First-principles data

Ag3AuIn8 (Ibam) | GGA-PBEsol | DOS within ~0.4 eV of E_F 0.358 states/eV per atom
MgPd8 (I4/mmm), (100) surface plane, t_film = 12.4 Å | r²SCAN | mean NN distance 2.720 Å | slab thickness d between the centres of the outermost atoms 10.97 Å | shortest interatomic distance d_min 2.694 Å
ordered AlP0.5Sb0.5 (Pmn2_1) | PET-OMAD-S (machine-learned potential) | formation energy from the elements -0.29 eV atom⁻¹
CuZr8 (I4/mmm), (100) surface plane, t_film = 18.9 Å | GGA-PBEsol | theoretical energy band gap 0.00 eV
Hf3Ge2 (P4/mbm), Co substituting for Hf (4-fold site), 1 in 18 | r2SCAN+rVV10 (remark: doubtful: it includes the strain energy of another functional's geometry) | substitutional energy 1.62 eV
BMg2Pt6 (Fm-3m) | GGA-PBEsol | DOS within ~0.4 eV of E_F 0.486 states/eV per atom
Cs2F4Hg (I4/mmm), (001) surface plane, t_film = 21.4 Å | N12-SX | electron affinity 2.17 eV
K2O6SnTa (Fm-3m), germanium dopant on a tin site (Ge_Sn), substitution level 1/4 | r²SCAN | substitutional energy 0.81 eV
Cd4NaP3 (R-3m), (11-20) surface plane, t_film = 8.6 Å | PET-OMat-S (machine-learned potential) | specific surface energy 0.45 J m⁻²
C2MoU (Pnma) | SG4 | DOS within ~0.4 eV of E_F 0.960 states/eV per atom
Ag2Au3In (Pmmn), neutral gold-on-silver antisite (Au_Ag), 24-atom supercell, referenced to the pure elements | PET-OMat-S (machine-learned potential) | E_form -0.06 eV
Au5Cu4Ga2 (C2/m), (100) surface plane, t_film = 12.8 Å | GAM | vacuum work function 4.44 eV
BiInS2 (C2/m), (010) surface plane, t_film = 3.7 Å | GGA-PBEsol | specific surface energy 0.31 J m⁻²
Cu2In3Y3 (P-62m), (10-10) surface plane, t_film = 12.9 Å | r²SCAN | theoretical energy band gap 0.00 eV
AgO4SrV (P2_1/m), neutral vacancy on the silver sublattice (v_Ag), 28-atom simulation cell | HSE | theoretical widest DOS gap near the Fermi level E_F 3.519 eV | theoretical energy of the lowest unoccupied state relative to the highest occupied state 0.064 eV | total spin magnetic moment of the cell 1 μB | maximum atom-resolved spin moment 0.224 μB
YCuMnTe3 (Cmcm), sheet, 1 layer | HSE | magnetization M 0.83 μ_B/atom